## amorphous form of InGaZnO4, O atom (bonded to 2 In, 1 Ga and 1 Zn; 3.65 Å from the defect) at an O vacancy (charge +2; the missing O was bonded to 2 In and 2 Ga; nearest metals Ga at 2.2 Å, In at 2.3 Å, Ga at 2.3 Å, In at 2.7 Å and Zn at 3.0 Å)
HSE06 on r2SCAN geometries results
remark: such values missed their lab check; a learned potential made the glass; includes a lasting rearrangement of the glass
quadrupole coupling C_Q of ¹⁷O: -3.48 MHz

## amorphous In-Ga-Zn-O (In:Ga:Zn = 4:2:3), O atom (bonded to 3 In and 1 Zn at 1.92 to 2.22 Å), sample 5, generated by quenching, no defect introduced
LAK on r2SCAN geometries results
remark: such values missed their lab check; a learned potential made the glass
quadrupole coupling C_Q of ¹⁷O: 2.27 MHz